Q: What does one-shot HSE06 on r2SCAN+rVV10 orbitals and geometries give for a free-standing (010) slab of antipolar orthorhombic (Pbca) ZrO2 with 2 cation layers (Miller indices referred to a 10.1 × 5.3 × 5.1 Å cell, clean surface) (remark: not checked against measurements)?
A: The energy of the crystal that it was cut from relative to the bulk monoclinic (P21/c) phase is 54.5 meV per cation.

Task: estimate the r2SCAN on r2SCAN+rVV10 geometries result for a free-standing (111) film of 3 cation layers cut from non-polar orthorhombic (Pbcn) HfO2 (indexed on a 4.9 × 5.7 × 5.2 Å cell, bare) (remark: not checked against measurements).
Answer: energy of the crystal that it was cut from relative to the bulk monoclinic (P21/c) phase 92.7 meV per cation

Task: estimate the PBEsol on r2SCAN+rVV10 geometries result for a free-standing (001) slab of polar orthorhombic (Pca21) Hf0.5Zr0.5O2 with 6 cation layers (2 Cl in place of one O at a substitution density of 1 per 26 Å² on each surface, polar axis [001], Hf and Zr occupying alternate planes, face polarity assigned from the original cut) (remark: not checked against measurements).
Answer: energy of the crystal that it was cut from relative to the bulk monoclinic (P21/c) phase 55.8 meV per cation